First-principles data

At the PBEsol+DMFT level, Mo2SiGe (Amm2) shows a largest lasting moment of a d shell in the paramagnet of 0.139 μB, a largest instantaneous moment of a d shell of 1.735 μB and a mass enhancement of the quasiparticles of 1.128.

According to PBEsol+DMFT, LuNi3Cu2 (P6/mmm) has a largest lasting moment of a d shell in the paramagnet of 0.125 μB, a largest instantaneous moment of a d shell of 1.002 μB and a mass enhancement of the quasiparticles of 1.499.

At the PBEsol+DMFT level, TaRuN (P4/nmm) shows a largest lasting moment of a d shell in the paramagnet of 0.200 μB, a largest instantaneous moment of a d shell of 1.504 μB and a mass enhancement of the quasiparticles of 1.239.

At the PBEsol+DMFT level, BaNiZn (P-6m2) shows a largest lasting moment of a d shell in the paramagnet of 0.029 μB, a largest instantaneous moment of a d shell of 0.845 μB and a mass enhancement of the quasiparticles of 1.105.

According to PBEsol+DMFT, Ti6Al2N (Fm-3m) has a largest lasting moment of a d shell in the paramagnet of 0.234 μB, a largest instantaneous moment of a d shell of 1.638 μB and a mass enhancement of the quasiparticles of 1.296.

At the PBEsol+DMFT level, MoVS4 (P-6m2) shows a largest lasting moment of a d shell in the paramagnet of 0.482 μB, a largest instantaneous moment of a d shell of 1.803 μB and a mass enhancement of the quasiparticles of 1.519.

According to PBEsol+DMFT, VW3CN3 (Amm2) (using the NbW3CN3 cell parameters) has a largest lasting moment of a d shell in the paramagnet of 0.172 μB, a largest instantaneous moment of a d shell of 1.741 μB and a mass enhancement of the quasiparticles of 1.101.

At the PBEsol+DMFT level, ScMn2Si2 (I4/mmm) shows a largest lasting moment of a d shell in the paramagnet of 1.721 μB and a largest instantaneous moment of a d shell of 2.469 μB.